First-principles data

Task: estimate the r2SCAN result for orthorhombic LaYAu3 (space group Cmcm, #63) (remark: metallic, and in good metals electrons carry most of the heat).
Answer: bulk over shear modulus 4.40, longitudinal sound speed 3.12 km/s, transverse sound speed 1.30 km/s, mean sound speed 1.47 km/s, Debye temperature 151 K and minimum lattice thermal conductivity 0.38 W/(m K)

Q: What does r2SCAN give for La6SnGe (space group P4/mmm) (remark: metallic, and in good metals electrons carry most of the heat)?
A: The bulk over shear modulus is 1.91, the longitudinal sound speed is 3.32 km/s, the transverse sound speed is 1.84 km/s, the mean sound speed is 2.05 km/s, the Debye temperature is 195 K and the minimum lattice thermal conductivity is 0.40 W/(m K).

Q: What does r2SCAN give for hexagonal Zr3Ni2PdAl3 (space group P-62m, #189) (remark: metallic, and in good metals electrons carry most of the heat)?
A: The bulk over shear modulus is 2.41, the longitudinal sound speed is 5.94 km/s, the transverse sound speed is 3.07 km/s, the mean sound speed is 3.43 km/s, the Debye temperature is 401 K and the minimum lattice thermal conductivity is 1.0 W/(m K).

Q: What does r2SCAN give for La2Pd3AgP4 (space group P-4m2) (remark: metallic, and in good metals electrons carry most of the heat)?
A: The bulk over shear modulus is 2.63, the longitudinal sound speed is 4.93 km/s, the transverse sound speed is 2.48 km/s, the mean sound speed is 2.78 km/s, the Debye temperature is 313 K and the minimum lattice thermal conductivity is 0.79 W/(m K).

Q: What does r2SCAN give for tetragonal Y2Ag2Au (space group I4/mmm, #139) (remark: metallic, and in good metals electrons carry most of the heat)?
A: The bulk over shear modulus is 2.84, the longitudinal sound speed is 3.80 km/s, the transverse sound speed is 1.86 km/s, the mean sound speed is 2.09 km/s, the Debye temperature is 222 K and the minimum lattice thermal conductivity is 0.53 W/(m K).

Task: estimate the r2SCAN result for orthorhombic Ca3Mg5 (space group Cmmm, #65) (remark: metallic, and in good metals electrons carry most of the heat).
Answer: bulk over shear modulus 1.82, longitudinal sound speed 5.33 km/s, transverse sound speed 3.00 km/s, mean sound speed 3.34 km/s, Debye temperature 323 K and minimum lattice thermal conductivity 0.67 W/(m K)

Task: estimate the r2SCAN result for orthorhombic Ca3(BH4)3(BO3) (space group Cmc2_1, #36).
Answer: bulk over shear modulus 2.04, longitudinal sound speed 6.83 km/s, transverse sound speed 3.72 km/s, mean sound speed 4.15 km/s, Debye temperature 582 K and minimum lattice thermal conductivity 1.8 W/(m K)

Task: estimate the r2SCAN result for monoclinic Y3Zn2Ga4 (space group C2/m, #12) (remark: metallic, and in good metals electrons carry most of the heat).
Answer: bulk over shear modulus 1.38, longitudinal sound speed 5.00 km/s, transverse sound speed 3.03 km/s, mean sound speed 3.35 km/s, Debye temperature 366 K and minimum lattice thermal conductivity 0.83 W/(m K)

Q: What does r2SCAN+U give for orthorhombic K2CrOF5 (space group Cmcm, #63)?
A: The bulk over shear modulus is 2.24, the longitudinal sound speed is 3.51 km/s, the transverse sound speed is 1.86 km/s, the mean sound speed is 2.08 km/s, the Debye temperature is 251 K and the minimum lattice thermal conductivity is 0.66 W/(m K).

Task: estimate the r2SCAN result for tetragonal Ti5Co4Ag (space group P4/mmm, #123) (remark: metallic, and in good metals electrons carry most of the heat).
Answer: bulk over shear modulus 2.07, longitudinal sound speed 5.93 km/s, transverse sound speed 3.21 km/s, mean sound speed 3.59 km/s, Debye temperature 442 K and minimum lattice thermal conductivity 1.2 W/(m K)

Task: estimate the r2SCAN+rVV10 result for tetragonal ZnIn2SnAs4 (space group I-42m, #121).
Answer: bulk over shear modulus 1.97, longitudinal sound speed 4.32 km/s, transverse sound speed 2.38 km/s, mean sound speed 2.65 km/s, Debye temperature 265 K and minimum lattice thermal conductivity 0.57 W/(m K)

Task: estimate the r2SCAN result for monoclinic Ni7Ir3 (space group C2/m, #12) (remark: metallic, and in good metals electrons carry most of the heat).
Answer: bulk over shear modulus 2.29, longitudinal sound speed 5.31 km/s, transverse sound speed 2.79 km/s, mean sound speed 3.12 km/s, Debye temperature 408 K and minimum lattice thermal conductivity 1.2 W/(m K)

Q: What does r2SCAN give for BaSn2O3 (space group C2)?
A: The bulk over shear modulus is 2.60, the longitudinal sound speed is 3.34 km/s, the transverse sound speed is 1.68 km/s, the mean sound speed is 1.89 km/s, the Debye temperature is 203 K and the minimum lattice thermal conductivity is 0.49 W/(m K).

Task: estimate the r2SCAN result for monoclinic Ba2PdTeO6 (space group C2/m, #12).
Answer: bulk over shear modulus 3.18, longitudinal sound speed 4.68 km/s, transverse sound speed 2.20 km/s, mean sound speed 2.48 km/s, Debye temperature 299 K and minimum lattice thermal conductivity 0.83 W/(m K)

Q: What does r2SCAN+U give for Tb2Co(SO4)2(TeO3)2 (space group P-1)?
A: The bulk over shear modulus is 1.67, the longitudinal sound speed is 4.12 km/s, the transverse sound speed is 2.37 km/s, the mean sound speed is 2.64 km/s, the Debye temperature is 328 K and the minimum lattice thermal conductivity is 0.86 W/(m K).

Q: What does r2SCAN give for Sc5In2Te2 (space group Cmce) (remark: metallic, and in good metals electrons carry most of the heat)?
A: The bulk over shear modulus is 1.84, the longitudinal sound speed is 4.67 km/s, the transverse sound speed is 2.62 km/s, the mean sound speed is 2.92 km/s, the Debye temperature is 301 K and the minimum lattice thermal conductivity is 0.66 W/(m K).